Simulation summary

Compound, Space group, Method, Result, experimental value
tetragonal CrReRuP, "I-4, no. 82", r2SCAN, largest atomic moment 2.19 μB; magnetisation 0.00 T; size of the spin polarisation at Fermi level 0.0 %; lead of parallel spins over the best other order -63.9 meV per magnetic atom, -
wurtzite-stannite Cu2MnGeSe4, -, r2SCAN, density 5.30 g/cm³; energy above competing phases 12 meV/atom; cohesive energy 3.58 eV/atom, "density = 5.27 g/cm³ (orthorhombic, experimental density)"
ZrTiCl, P-3m1, vdW-DF-cx, volume 20.2 Å³/atom, -
rhombohedral Ti2Cu5In, "R-3m, no. 166", r2SCAN, shear modulus 50 GPa; Young's modulus 134 GPa, -